Simulation summary

r2SCAN+rVV10 gives Au$_2$AsTe (Cm) a bulk modulus of 45 GPa.

DFT-r2SCAN gives Rb$_4$BeO$_3$ (P$\bar{1}$) a bulk modulus of 32 GPa.

DFT-r2SCAN gives SrLaNi2Ge4 (Amm2, No. 38) a bulk modulus of 89 GPa.

DFT-r2SCAN predicts that HfPt$_5$Sb (P4/mmm) has a bulk modulus of 195 GPa.

DFT-r2SCAN predicts that HoRhZn (Pnma) has a bulk modulus of 114 GPa.

DFT-r2SCAN gives Y$_4$ZnSi$_3$ (Pmm2) a bulk modulus of 84 GPa.

DFT-r2SCAN gives Sm3Ru (Pnma) a bulk modulus of 54 GPa.

DFT-r2SCAN predicts that BaRhGa4 (Pmma) has a bulk modulus of 58 GPa.

DFT-r2SCAN gives HoAu$_2$ (I4/mmm) a bulk modulus of 114 GPa.

DFT-r2SCAN gives Sr$_4$Pd$_3$Au (Pmm2) a bulk modulus of 43 GPa.

DFT-r2SCAN gives MgIr7 (Fm-3m) a bulk modulus of 323 GPa.

DFT-r2SCAN predicts that Y$_2$Fe$_2$C$_3$ (C2/m) has a bulk modulus of 127 GPa.

r2SCAN+U predicts that Zr$_9$VO$_{20}$ (P1) has a bulk modulus of 144 GPa.

DFT-r2SCAN gives Sr2MgPd4Ga3 (P-4m2) a bulk modulus of 80 GPa.

r2SCAN+rVV10 gives C$_2$H$_3$KN$_4$O$_4$ (P2$_1$/c) a bulk modulus of 24 GPa.

r2SCAN+rVV10 gives C$_{16}$H$_{12}$CoN$_2$O$_4$ (Cc) a bulk modulus of 19 GPa.

DFT-r2SCAN gives Y2MnC2 (Pnma, No. 62) a bulk modulus of 113 GPa.

DFT-r2SCAN gives Ca$_4$Ag$_3$F$_{12}$ (Im$\bar{3}$) a bulk modulus of 70 GPa.

DFT-r2SCAN predicts that YCoAl$_3$ (Pnma) has a bulk modulus of 101 GPa.

DFT-r2SCAN predicts that CaNiAs$_2$ (Cmcm) has a bulk modulus of 85 GPa.

DFT-r2SCAN gives YFe2GeP (I4mm) a bulk modulus of 123 GPa.

DFT-r2SCAN gives B2 YbAg a bulk modulus of 53 GPa.

DFT-r2SCAN gives MgZr3N (Pm-3m) a bulk modulus of 133 GPa.

DFT-r2SCAN gives LaZnBiO (P4/nmm) a bulk modulus of 61 GPa.

r2SCAN+U predicts that Co$_2$InSnO$_6$ (R3) has a bulk modulus of 180 GPa.

DFT-r2SCAN gives HfZr$_4$N$_4$ (I4/m) a bulk modulus of 223 GPa.

DFT-r2SCAN predicts that Zr$_3$GeN$_2$ (P6$_3$/mmc) has a bulk modulus of 193 GPa.

DFT-r2SCAN predicts that TiPd$_2$Zn (Pmmn) has a bulk modulus of 171 GPa.

DFT-r2SCAN gives In$_2$Al$_4$O$_9$ (P$\bar{3}$c1) a bulk modulus of 224 GPa.

DFT-r2SCAN gives BaBiAsO6 (P312) a bulk modulus of 95 GPa.

r2SCAN+rVV10 predicts that ZrP2Se6 (P42/m) has a bulk modulus of 25 GPa.

DFT-r2SCAN predicts that CaIrGaSn (Amm2) has a bulk modulus of 75 GPa.